{"compound": "ZrZn2", "space_group": "P63/mmc", "method": "DFT (r2SCAN)", "highest magnetic moment on any atom [Bohr magnetons]": 0.71, "saturation magnetic polarisation J_s [T]": 0.26, "Fermi-level spin polarization magnitude [%]": 29, "energy advantage of parallel spin alignment over the best alternative arrangement [meV per magnetic atom]": 45.6, "experimental value": "ZrZn2 (Fd-3m): saturation magnetisation 0.04 T"}